Calculated properties

compound & space group & case & theory & remark & surface energy [J/m²] & expt. \\
\hline
rubidium potassium telluride RbKTe & P4/nmm & (100) surface & r2SCAN+rVV10 & - & 0.30 & - \\
MgGa2SiN4 & I-42m & (110) surface & r2SCAN+rVV10 & - & 2.36 & - \\
MnPdSb6 & C2/m & (010) surface & r2SCAN & - & 0.55 & - \\
Cs3GeTe3 & C2/c & (100) surface & r2SCAN & perhaps lowered by a distortion & 0.19 & - \\
In2V2O7 & C2/m & (110) surface & r2SCAN & - & 0.91 & - \\
terbium vanadium oxide Tb2V2O7 & Fd-3m & (331) surface & r2SCAN & - & 1.04 & - \\
Ti2CO & I4_1/amd & (001) surface & r2SCAN & - & 1.77 & - \\
hafnium tantalum aluminum carbide HfTaAlC & P6_3mc & (10-10) surface & r2SCAN & - & 2.11 & - \\
H3O2 & C2/c & (44-1) surface & r2SCAN+rVV10 & - & 0.24 & - \\
rhodium telluride Rh3Te2 & Cmcm & (130) surface & r2SCAN & - & 0.67 & - \\
BaTe4O9 & C2/c & (101) surface & r2SCAN & - & 0.32 & - \\
In6TeO12 & R-3 & (0001) surface & r2SCAN & - & 0.84 & - \\
iron zinc germanide Fe9ZnGe2 & P4/mmm & (100) surface & r2SCAN & - & 2.10 & - \\
Ta2Pd intermetallic & Fmmm & (001) surface & r2SCAN & - & 2.01 & - \\
gamma-Si3N4 & Fd-3m & (100) surface & r2SCAN & - & 2.70 & Si3N4 (phase not stated): mean surface energy 1.8 J/m² (powder, clean, not oxidised) \\
Ba3Au2Sn3 intermetallic & Cmcm & (130) surface & PBEsol & - & 0.55 & - \\
Nd3TaO7 & Cmcm & (101) surface & r2SCAN+rVV10 & may be polar & 1.46 & - \\
silver gallium chromium sulfide AgGaCr4S8 & F-43m & (100) surface & r2SCAN & may be polar & 0.72 & - \\
barium titanium oxide BaTi2O5 & C2 & (001) surface & r2SCAN & - & 0.81 & - \\
Sc4Mg3Zn & P4/mmm & (100) surface & r2SCAN & - & 1.24 & - \\
Ag2TeO3 & P2_1/c & (010) surface & r2SCAN & - & 0.38 & - \\
Ta3NbB & Cmcm & (111) surface & r2SCAN+rVV10 & - & 3.07 & - \\
rubidium scandium fluoride RbScF4 & Pmmn & (201) surface & r2SCAN+rVV10 & - & 0.50 & - \\
Cs4Sb2O5 & Cm & (100) surface & r2SCAN+rVV10 & may be polar & 0.35 & - \\